At the r2SCAN on a learned potential's geometries level, one additional S atom incorporated in an amorphous Ta2N matrix (mean over cells) (remark: an unconverged hop may be higher; a learned potential made the glass) shows a mean hop length along the easiest endless path of 1.5 Å. At the r2SCAN+rVV10 level, HBr/monolayer MoSe2, freestanding (coverage 0.66 per nm², intact) shows a deformation energy of the surface of 0.00 eV, a deformation energy of the adsorbate of 0.00 eV, an interaction energy of the deformed adsorbate and surface of -0.18 eV, a nonlocal dispersion term of the adsorption energy of -0.11 eV, a zero-point energy change on adsorption of 0.02 eV and a highest harmonic wavenumber of the adsorbate of 2456 cm-1. According to RPBE//rev-vdW-DF2, the reaction AlH(CH3)2* → Al(CH3)2* + H* on Al-terminated RuAl(100) precovered with 1.9 dmbd per nm² (1.61 nm² cell, dmbd: 2,3-dimethylbutadiene) (remark: the program warned about an electronic state) has a reverse activation barrier from the separately adsorbed products of 0.80 eV. According to RPBE on rescaled r2SCAN geometries, a free-standing 1.82 nm thick (111) film of Nb (Im-3m) (19 atomic layers, 300 K, current along [1-21]) (remark: not checked against measurements; functionals differ widely on its moments) has a ballistic conductance per width (Fermi level shifted by -0.2 eV) of 20.3 G₀/nm, a ballistic conductance per width (Fermi level shifted by -0.1 eV) of 16.8 G₀/nm, a ballistic conductance per width (Fermi level shifted by +0.1 eV) of 13.9 G₀/nm and a ballistic conductance per width (Fermi level shifted by +0.2 eV) of 13.2 G₀/nm. At the DFT-r2SCAN level, a single H substituting for one O in amorphous In–W oxide of composition In:W = 5:1 (charge -1, with H bonded to In at 1.75 Å, In at 2.34 Å, and 2.35 Å from the nearest O) (remark: a learned potential made the glass; this method's wavenumbers just missed their lab check) shows a highest harmonic wavenumber of H of 1641 cm-1 and a Bader charge of H of -0.37 e. According to PBE0-D3(BJ)//ωB97X-D3(BJ), the protonolysis reaction NbI5 + HN(CH3)2 → Nb(N(CH3)2)I4 + HI in the gas phase (remark: the same calculation in ωB97M-V missed its lab check on transition metals' reaction enthalpies) has a reaction enthalpy at 298 K of -9.7 kJ/mol. At the LAK on r2SCAN geometries level, an O atom (bonded to 3 Ga; 3.90 Å from the defect) at an O vacancy (charge +2; the missing O was bonded to 3 Ga; nearest metals Ga at 1.6 Å, Ga at 2.0 Å, Ga at 2.1 Å, Ga at 3.6 Å and Ga at 3.6 Å) in am-Ga2O3 (remark: such values missed their lab check; a learned potential made the glass; includes a lasting rearrangement of the glass) shows a quadrupole coupling C_Q of ¹⁷O of 2.67 MHz. According to r2SCAN+rVV10, the band of the C-H stretch of CH3 bonded to N (the lower in wavenumber of 2 such; 2 modes per cell) at the reacting site before the step SiMe3* → SiMe2* + Me* (earlier: SiMe3(NMe2) dissociates at its bond to NMe2) on bare (111)-oriented Ir (1.0 nm² cell) has a mean length of the stretching bonds of 1.105 Å and a Cartesian force constant between the bond's two atoms (along the bond) of 25.7 eV/Å². At the PBEsol ΔSCF on r2SCAN+rVV10 geometries level, an O atom (bonded to H and C, and to Si of the surface) of intact adsorbed iPrOH on Si0.5Ge0.5(100)-p(2×2) (clean, asymmetric-dimer model) (coverage 0.82 per nm²) (remark: one random arrangement of the alloy) shows a core-level O 1s binding energy (from the vacuum level of the adsorbate-free surface, calibrated to one measured line) of 539.22 eV. According to DD-r2SCAN, the vacancy–beryllium complex (V_Al–Be_Al) in wurtzite AlN (#186) (in its lowest form at each charge) (remark: the spin is unsure; the pair may not be bound; not checked against measurements) has a lowest principal value of the elastic dipole (positive if it expands the crystal) (charge -2, Fermi level at the valence band top) of -10.6 eV, a middle principal value of the elastic dipole (positive if it expands the crystal) (charge -2, Fermi level at the valence band top) of 7.8 eV and a highest principal value of the elastic dipole (positive if it expands the crystal) (charge -2, Fermi level at the valence band top) of 10.7 eV. At the DFT-HSE06 level, Al on Si's site next to B on Si's site in Si2N2O (Cmc21) (charge +1, spin 3/2, about C1 symmetry, nucleus: N with 1 B at 1.59 Å, 1 Si at 1.78 Å and 1 Al at 1.89 Å, with the most spin) shows a principal ¹⁴N hyperfine value (smallest in size) of -3.14 MHz, a principal ¹⁴N hyperfine value (middle in size) of -3.67 MHz, a principal ¹⁴N hyperfine value (largest in size) of 35.5 MHz and a core-polarization part of the isotropic ¹⁴N hyperfine coupling of -13.0 MHz. According to HSE06 ΔSCF on r2SCAN+rVV10 geometries, a Cr atom (in CrHO3; bonded to 3 O, and to O of the surface) of the adsorbed product of the step O-CrO2Cl* + H2O → O-CrO2(OH)* + HCl (earlier: CrO2Cl2 binds at O-H and loses Cl as HCl) on SiO2(101) (α-cristobalite, single SiOH: 4.9 nm⁻²) (coverage 0.61 per nm²) (remark: not checked against measurements; the product may have lower forms; less sure, as electrons probably drifted into a level that the hole pulls down; less sure for a transition metal in a compound) has a core-level Cr 2p3/2 binding-energy shift (relative to Cr bonded to 2 O and 2 Cl in gaseous CrO2Cl2) of -0.87 eV.